DFT results

reaction MoO2(acac)2* → MoO2(CH3C(O)CHC(CH2)O)(acac)* + H* on Mo(111), acac: acetylacetonate by harmonic transition-state theory on RPBE//rev-vdW-DF2 => log10 of the forward rate constant in s⁻¹ (200 °C) 10.4, log10 of the forward rate constant in s⁻¹ (300 °C) 10.8, log10 of the forward rate constant in s⁻¹ (400 °C) 11.1, log10 of the backward rate constant in s⁻¹ (300 °C, per site at unit coverages) 5.9, log10 of the reaction probability per collision from the gas (300 °C) 0.0
Rh(CH2CHCH2)(CO)2* → Rh(CO)2* + CH2CHCH2* on CO/Rh(211) (CO precoverage = 7.5 nm⁻²), 1.07 nm² of surface per periodic cell by harmonic transition-state theory on r²SCAN+rVV10//rev-vdW-DF2 (remark: the same calculation in rev-vdW-DF2 missed its lab check on clean surfaces' barriers; the layer rearranges into a higher form than its reference, and a lower one may exist; the slab's lower magnetic state isn't used; may be too fast, as any rise to the separated fragments isn't counted) => log10 of the forward rate constant in s⁻¹ (200 °C) 4.8, log10 of the forward rate constant in s⁻¹ (300 °C) 6.3, log10 of the forward rate constant in s⁻¹ (400 °C) 7.3, log10 of the reaction probability per collision from the gas (300 °C, if the layer doesn't block it) 0.0
the reaction Ir(MeCp)* → Ir* + (MeCp)* on Ir(100) by harmonic transition-state theory on optB88-vdW//rev-vdW-DF2 (remark: the same calculation in rev-vdW-DF2 missed its lab check on barriers) => log10 of the forward rate constant in s⁻¹ (200 °C) -2.7, log10 of the forward rate constant in s⁻¹ (300 °C) -0.2, log10 of the forward rate constant in s⁻¹ (400 °C) 1.6, log10 of the backward rate constant in s⁻¹ (300 °C, per site at unit coverages) 0.0
reaction Ru(CH2CHCHCH2)(PhEt)* + O* → Ru(CH2CHCHCH2)* + cyclo[C(CH2CH3)(O)CHCHCHCHCH]* on Ru(0001), PhEt: ethylbenzene by harmonic transition-state theory on rev-vdW-DF2 (remark: this method missed its lab check on barriers; a bond is so stretched that an adsorbate may be little more than its pieces; the saddle is only one stage's, and another may be higher; a lower path, on which other bonds change too, may exist; the barrier may be far too high, as the path may not begin at the reactant's lowest pose; the path may not begin at the reactant's pose; DFT didn't follow the whole path) => log10 of the forward rate constant in s⁻¹ (200 °C, per site at unit coverages) -9.3, log10 of the forward rate constant in s⁻¹ (300 °C, per site at unit coverages) -5.5, log10 of the forward rate constant in s⁻¹ (400 °C, per site at unit coverages) -2.8
CH3CCH2* → CH2CCH2* + H* on the Mo/Si-terminated (110) surface of tetragonal MoSi2 by harmonic transition-state theory on optB88-vdW//rev-vdW-DF2 (remark: the same calculation in rev-vdW-DF2 missed its lab check on barriers) => log10 of the forward rate constant in s⁻¹ (200 °C) 11.1, log10 of the forward rate constant in s⁻¹ (300 °C) 11.4, log10 of the forward rate constant in s⁻¹ (400 °C) 11.7, log10 of the backward rate constant in s⁻¹ (300 °C, per site at unit coverages) 9.8
cleavage of Al(CH3)2ClF* into Al(CH3)2Cl* + F* on a D0₂₃ ZrAl3(110) slab terminated by Al by harmonic transition-state theory on RPBE//rev-vdW-DF2 => log10 of the forward rate constant in s⁻¹ (200 °C) 1.2, log10 of the forward rate constant in s⁻¹ (300 °C) 3.3, log10 of the forward rate constant in s⁻¹ (400 °C) 4.7, log10 of the backward rate constant in s⁻¹ (300 °C, per site at unit coverages) 6.8
surface reaction Si3H8* → SiH3SiH2* + SiH3* over Si-terminated tetragonal WSi2(112) pre-covered by 12.9 O atoms per square nanometre, 1.24 nm² of surface per periodic cell by harmonic transition-state theory on r²SCAN+rVV10//rev-vdW-DF2 (remark: the same calculation in rev-vdW-DF2 missed its lab check on clean surfaces' barriers; the surface itself rearranges; it may split as it lands; the layer rearranges into a higher form than its reference, and a lower one may exist; may include a further rebuilding of the surface; a lower path may have been missed; no saddle, and the path may rise further) => log10 of the forward rate constant in s⁻¹ (200 °C) -18.3, log10 of the forward rate constant in s⁻¹ (300 °C) -12.9, log10 of the forward rate constant in s⁻¹ (400 °C) -9.1
reaction Ru(EtCp)2* → Ru(cyclo[C(CHCH3)CHCHCHCH])(EtCp)* + H* on Al-terminated RuAl(100) precovered with 2.5 CH3 per nm², 1.61 nm² of surface per periodic cell by harmonic transition-state theory on rev-vdW-DF2 (remark: this method missed its lab check on clean surfaces' barriers; may be too fast, as any rise to the separated fragments isn't counted) => log10 of the forward rate constant in s⁻¹ (200 °C) 0.2, log10 of the forward rate constant in s⁻¹ (300 °C) 2.3, log10 of the forward rate constant in s⁻¹ (400 °C) 3.8
the reaction SiF2I* → SiFI* + F* on Si-terminated Mo5Si3(110) by harmonic transition-state theory on r²SCAN+rVV10//rev-vdW-DF2 (remark: the same calculation in rev-vdW-DF2 missed its lab check on barriers) => log10 of the forward rate constant in s⁻¹ (200 °C) 6.3, log10 of the forward rate constant in s⁻¹ (300 °C) 7.4, log10 of the forward rate constant in s⁻¹ (400 °C) 8.2, log10 of the backward rate constant in s⁻¹ (300 °C, per site at unit coverages) 7.6
reaction Hf(N(CH3)2)3(NH2)(Cp)* → Hf(N(CH3)2)3Cp(NH)* + H* on Hf/N-terminated HfN(100) by harmonic transition-state theory on RPBE//rev-vdW-DF2 (remark: only an estimate, as no saddle converged) => log10 of the forward rate constant in s⁻¹ (200 °C) 2.1, log10 of the forward rate constant in s⁻¹ (300 °C) 4.0, log10 of the forward rate constant in s⁻¹ (400 °C) 5.3, log10 of the backward rate constant in s⁻¹ (300 °C, per site at unit coverages) -6.2